DFT results

β-tin nitride in P6$_{3}$/m, no. 176 / DFT (PBE) / D$_{calc}$ 5.698 g/cc / average nearest-neighbor distance 2.051 angstrom / cell parameter a 8.939 angstrom / lattice parameter c 3.471 angstrom / minimum nearest-neighbour distance for Sn 2.048 angstrom [experimental value: Sn3N4 (γ, spinel, Fd-3m): density = 7.42 g/cm³]
SbBN$_{2}$ in P-6m2, no. 187 / rev-vdW-DF2 / volume per atom 12.1 Å3/atom
zirconium germanate (ZrGeO$_{4}$) in Pmn2$_{1}$, no. 31 / rigid-ion Morse (force field) / softest optical mode frequency at q = 0 (negative if unstable) 95.39 cm-1
Nb$_{2}$ZrCN$_{2}$ in I4/mmm, no. 139 / DFT (PBEsol) / volume per atom 11.2 Å3/atom
Co$_{4}$Ni$_{3}$Cu in Pmmm, no. 47, at 2 GPa / DFT (r2SCAN) / calculated E$_{g}$ 0.00 eV
KYS$_{2}$ in R-3m, no. 166 / DFT (PBEsol) / second-order elastic constant C$_{33}$ 77.20 GPa / second-order elastic constant C$_{44}$ 28.79 GPa / Poisson's ratio (Voigt–Reuss–Hill average) 0.236 / polycrystalline longitudinal sound velocity 5.231 km/s / transverse elastic wave velocity in the polycrystal 3.074 km/s / Debye temperature from elastic constants 346.7 K
Ba2ZrNbO6 in P4/mmm, -2.4% biaxial strain in the (100) plane / DFT (PBEsol) / volume per atom 13.6 Å3/atom
SnGeSi$_{6}$ in P-42m, no. 111 / r2SCANh / calculated E$_{g}$ 0.76 eV
YSc$_{2}$In$_{2}$N$_{5}$ in R-3m, no. 166 / PET-MAD-S 1.6 (machine-learned potential) / formation energy from the elements -1.25 eV/atom
calcite-type gallium borate in R-3c, no. 167 / DFT (PBE) / calculated E$_{g}$ 3.82 eV
GaAlP$_{2}$ in P3m1, no. 156, -0.5% uniaxial strain along [0001] / PBE+D3(BJ) / direction-averaged hole mass m$_{h}$ (harmonic mean) 0.337 m_e / strain energy per atom 0.276 meV atom⁻¹ / σ (uniaxial, tension positive) -0.845 GPa
RuNb$_{4}$ in I4/mmm, no. 139, at 3 GPa / MACE-MPA-0 (machine-learned potential) / volume per atom 17.3 Å3/atom
VW3 in Cmmm, +1.6% biaxial strain in the (010) plane / PET-OMAD-S (machine-learned potential) / softest optical mode frequency at q = 0 (negative if unstable) 87.19 cm-1
Pt2Si in I4/mmm, +1.6% biaxial strain in the (110) plane / PET-MAD-S 1.6 (machine-learned potential) (remark: doubtful) / strain energy per atom 5.751 meV atom⁻¹ / average in-plane stress (σ$_{xx}$ + σ$_{yy}$)/2 (tensile > 0) 3.780 GPa
CuCo$_{2}$InO$_{4}$ in C2/m, no. 12 / DFT (PBEsol) / cell parameter a 12.36 angstrom / unit-cell edge length b 2.843 angstrom / lattice parameter c 4.878 angstrom / D$_{calc}$ 7.031 g/cc / average nearest-neighbor distance 1.941 angstrom / lattice parameter β (conventional cell) 96.98 degrees
wurtzite gallium arsenide in P6$_{3}$mc, no. 186, +1% biaxial strain in the (10-10) plane / DFT (PBEsol) / softest optical mode frequency at q = 0 (negative if unstable) 55.59 cm-1
ZrSnS$_{4}$ in P-4m2, no. 115, on the lattice of ZrSnSe4 / LAK (remark: doubtful) / density of states N(E) averaged over approximately E$_{F}$ ± 0.2 eV 0.075 states/eV per atom
Hf$_{2}$SnSiO$_{8}$ in I-4m2, no. 119 / MACE-MPA-0+D3(BJ) (machine-learned potential) / softest optical mode frequency at q = 0 (negative if unstable) 58.02 cm-1
NaNbCl6, sheet, +3% biaxial strain in its plane / PET-OMat-S (machine-learned potential) / softest optical mode frequency at q = 0 (negative if unstable) 10.04 cm-1
In$_{2}$GaAlO$_{6}$ in P-6m2, no. 187 / PBE+D3 / volume per atom 11.6 Å3/atom
WMoGe$_{2}$Si$_{2}$ in Amm2, no. 38, +2% biaxial strain in the (001) plane / DFT (r2SCAN) / strain energy per atom 15.75 meV atom⁻¹ / average in-plane stress (σ$_{xx}$ + σ$_{yy}$)/2 (tensile > 0) 8.544 GPa
HfTaSSe$_{3}$ in P3m1, no. 156, on the lattice of HfVSSe3 / rev-vdW-DF2 / density of states N(E) averaged over approximately E$_{F}$ ± 0.4 eV 0.340 states/eV per atom
Bi3SbTe6 in R3m, -1.6% biaxial strain in the (0001) plane / SevenNet-0+D3(BJ) (machine-learned potential) / strain energy per atom 2.460 meV atom⁻¹ / average in-plane stress (σ$_{xx}$ + σ$_{yy}$)/2 (tensile > 0) -0.766 GPa
Co$_{2}$PtCu in Cm, no. 8 / BLYP / density of states N(E) averaged over approximately E$_{F}$ ± 0.2 eV 1.129 states/eV per atom / average Fermi velocity 2.558 10⁵ m/s / spin polarization ratio near the Fermi energy -68.21 % / highest spin moment of any atom 1.705 μB